Computed values

Sc₃PtNi₂ (space group #123), Zr dopant on a Sc site (8-fold site), 1 of 12 replaced by r2SCAN+rVV10 → DOS near EF (about ±0.4 eV) 0.637 states/eV per atom
MgPt2Ga2 (space group Pmmn) by r2SCAN (remark: doubtful: the k-mesh, or the interpolation on it, may be too coarse) → lattice constant a 4.017 Å, length of lattice vector c 9.687 Å
MgLa₃Zn₄ (space group #166) by PBEsol → DOS near EF (about ±0.2 eV) 0.788 states/eV per atom, modulus of rigidity (Hill average) 22.97 GPa, VRH Young's modulus 60.00 GPa, C11 90.17 GPa, C12 38.37 GPa, C13 32.40 GPa
Mg₄La₂PtPd (space group #38), (0 1 0) surface plane, d_slab = 8.5 Å by r2SCAN+D3(BJ)+SOC → work function φ 3.25 eV
UO₂Br (space group #63), free-standing 2D crystal, layer count 1 by rVV10 → electron affinity (EA) 5.74 eV
wurtzite boron nitride, Fe dopant on a B site, 1 of 36 replaced by BLYP → calculated occupied-unoccupied gap 0.241 eV
TiNbWN₃ (space group #174), neutral interstitial O atom, 36 atoms/cell by r2SCAN → DOS near EF (about ±0.4 eV) 0.088 states/eV per atom
YSi₂ (yttrium disilicide) (space group #191), Ti dopant on a Si site, 1 of 24 replaced by PBEsol (remark: doubtful) → substitutional energy 0.31 eV
Zr4MnRh3 (space group P4/mmm) by PBEsol → lowest zone-centre optic mode frequency (negative when imaginary) 50.19 cm⁻¹
PdSe₆I₂ (space group #2), free-standing 2D crystal, 4L by r2SCAN+D3(BJ) (remark: doubtful) → hole effective mass mh* harmonically averaged over directions 1.129 mₑ
BeAs₂ (space group #14), neutral vacancy on the As sublattice (site 3 of 4), 48 atoms/cell by N12-SX → calculated largest gap near EF 0.700 eV, calculated occupied-unoccupied gap 0.700 eV, net spin magnetisation per cell 1 μB, largest local spin magnetic moment μ_spin 0.290 μB
InGa4As2Sb3 (space group R3m), Ge substituting for Sb (site 3 of 3), 1 in 9 by HSE06 (remark: doubtful: it includes the strain energy of another functional's geometry) → substitutional energy 0.93 eV
FeSi-type RuGe, In dopant on a Ru site, 1 of 16 replaced by SOGGA (remark: doubtful: it includes the strain energy of another functional's geometry) → substitutional energy 1.80 eV
Pt₆Ni₅P (space group #71), (0 0 1) surface plane, d_slab = 11.5 Å by r2SCAN+rVV10 → DOS near EF (about ±0.2 eV) 0.982 states/eV per atom, electron spin polarization in an energy window around EF -53.79 %, largest local spin magnetic moment μ_spin 1.061 μB
AuGeAs₂ (space group #122) by r2SCAN → lattice constant a 5.844 Å, length of lattice vector c 11.11 Å
Al4Hf2ZrC6 (space group R-3m), Ga substituting for Al (site 1 of 2), 1 in 16 by HSE06 → DOS near EF (about ±0.4 eV) 0.089 states/eV per atom
Ag₂ClF₂ (space group #70), (0 0 1) surface plane, d_slab = 9.5 Å by SevenNet-l3i5 (machine-learned potential) → surface formation energy 0.07 J/m2
Ru₂IrSi₃ (space group #123), (1 1 0) surface plane, d_slab = 6.3 Å by PBEsol → surface formation energy 1.41 J/m2
Bi₃SbAs₄Se₄ (space group #8) by MACE-MPA-0 (machine-learned potential) (remark: doubtful: it includes the strain energy of another functional's geometry) → formation energy referenced to the C2/m phases of BiAsSe and SbAsSe 0.213 meV atom⁻¹
zinc-blende BeSe (space group F-43m) by HSE06 → calculated band gap Eg 3.50 eV [experiment: band gap = 4.3 eV (adamantine, 300 K)]
Ti3VCo4 (space group P4/mmm), (110) surface, 8.3 Å film by r2SCAN (remark: doubtful) → work function φ 4.19 eV
La₅FeAg₂ (space group #55), (0 1 0) surface plane, d_slab = 18.3 Å by r2SCAN → work function φ 3.02 eV
BeHg2Te3 (space group Cmc21) by HSE06 → volume 30.2 Å³/atom
MoIr₂, film with its surfaces parallel to the (001) planes, t_film ≈ 11 Å, surface ∥ parent {0001}_hex, Rh replacing the outermost Ir by PBEsol → mean nearest-neighbour distance 2.637 Å, distance between the outermost atomic planes 8.663 Å, distance from a substituted site to the nearest host atom in the film 2.641 Å